Calculated properties

According to DFT (PBE), the (010) surface plane of KEuAu2Al2 (space group Cm, monoclinic) (4.9 Å film) has a net magnetization of 1.22 μ_B/atom.

According to MACE-MPA-0 (machine-learned potential), ordered In0.4Al0.6As (space group Imm2, orthorhombic) has a B_0 of 66 GPa.

At the DFT (PBE) level, the (110) surface plane of face-centered cubic Co (7.5 Å film) shows an average nearest-neighbor distance of 2.376 Å, an extent of the slab's atomic coordinates along the surface normal of 5.953 Å and a separation of the closest pair of atoms of 2.363 Å.

According to DFT (PBE), NbC (space group F-43m) has a density of states within about 0.2 eV of the Fermi energy of 0.501 states/eV per atom and a mean Fermi speed of 5.297 10⁵ m/s.

At the rev-vdW-DF2 level, SnBiSbTe4 (space group R3m) shows a unit-cell parameter a of 4.404 Å, a unit-cell parameter c of 41.73 Å, a ρ_calc of 6.822 g/cm^3, an average nearest-neighbor distance of 3.103 Å and an average spacing between adjacent layers of 13.91 Å.

At the DFT (PBEsol) level, LiCdPtSn (space group F-43m) shows a heat of formation of -0.50 eV atom⁻¹.

Measurements on KHg2 (Imma) find a formation enthalpy of -20 kcal/mol, or -0.289 eV/atom (298 K). According to DFT (r2SCAN), KHg2 (space group Imma, orthorhombic) has a heat of formation of -0.30 eV atom⁻¹.

According to DFT (r2SCAN), the (10-11) surface plane of OsPt4 (space group R-3m, rhombohedral) (7.1 Å film) has a calculated energy band gap of 0.00 eV.

According to PW91, the (110) surface plane of zincblende Si0.5Ge0.5 (space group F-43m, cubic) (5.9 Å film, hydrogen-capped) has a calculated lowest direct bandgap of 1.543 eV.

According to DFT (PBE), the (10-10) surface plane of h-ZrRuP (22.2 Å film) (remark: doubtful: it includes the strain energy of another functional's geometry) has a γ_surf of 2.24 J/m².

At the MACE-MPA-0 (machine-learned potential) level, Sc4Pd3PtSb4 (space group P-43m) shows a modulus of rigidity (Hill average) of 39.47 GPa, a Young's modulus (Voigt–Reuss–Hill average) of 104.6 GPa, a highest zone-center phonon frequency of the computed cell of 206.9 cm-1, an energy of mixing ΔE_mix (reference states: ScPdSb and ScPtSb, both in space group F-43m) of 0.802 meV per atom, an isotropic Poisson ratio (VRH) of 0.325 and a longitudinal acoustic velocity (polycrystalline average) of 4.481 km s⁻¹.

According to rVV10, TaW3Se4Te4 (space group P3m1, trigonal) has a density of states within about 0.4 eV of the Fermi energy of 0.244 states/eV per atom.

In experiments on Pt (fcc, Fm-3m), the vacancy formation energy is 1.3 eV. At the PET-OMat-S (machine-learned potential) level, a neutral Pt vacancy in Pt (space group R-3m, rhombohedral) (under +2.4% of biaxial strain in the (111) plane, 27-atom cell, from the pure elements) shows a formation energy of 0.76 eV.

According to PW91, Cs4SnGeI7Cl5 (space group P1, triclinic) (remark: doubtful: it includes the strain energy of another functional's geometry) has a heat of formation of -1.20 eV atom⁻¹.

At the DFT (PBEsol) level, a two-dimensional structure of Ge3H shows a unit-cell parameter a of 4.021 Å and a vertical distance between the top and bottom atoms of 10.41 Å.

At the DFT (PBEsol) level, a P-on-Sb substitution (7-fold site) in Ir3Ge7-type Mo3Sb7 (1 in 28) shows a unit-cell parameter a of 9.503 Å, an average bond length at the dopant site (7 nearest neighbors) of 2.795 Å and a per-atom volume change ΔV/V_0 of -1.206 %.

Experiment gives Fe (γ, Fm-3m) a mean surface energy of 2.1 J/m² (polycrystal). According to PET-OMat-S (machine-learned potential), the (001) surface plane of γ-Fe (7.0 Å film) (remark: not the ground state) has a γ_surf of 2.50 J/m².

At the PBE+D3 level, CdSn5O6 (space group Pmm2) (remark: doubtful) shows a density of states within about 0.4 eV of the Fermi energy of 0.093 states/eV per atom.

At the DFT (r2SCAN) level, the (100) surface plane of Ta2Nb3WC6 (space group C2/m, monoclinic) (4.7 Å film) shows a density of states within about 0.2 eV of the Fermi energy of 0.560 states/eV per atom.

According to DFT (PBE), the (10-10) surface plane of LiAuSn (space group P63/mmc, hexagonal) (4.1 Å film) has a calculated energy band gap of 0.00 eV.

According to WC, the (001) surface plane of rocksalt YSb (18.6 Å film) has an electron work function of 4.23 eV.

At the PBE0@PBE level, the (100) surface of BaCdAsF (space group P4/nmm) (8.8 Å film) shows an electron affinity (EA) of 2.05 eV.

According to DFT (r2SCAN), the neutral Si vacancy (site 2 of 4) in ordered Zr0.25Ti0.75Si (space group Pm, monoclinic) (32-atom cell, from the pure elements) (remark: doubtful: it includes the strain energy of another functional's geometry) has a formation energy of 2.73 eV.

At the DFT (PBEsol) level, a neutral Te-on-Ga antisite (site 2 of 3) in a sheet of GaTe (36-atom cell) (remark: doubtful) shows an electron affinity (EA) of 4.41 eV.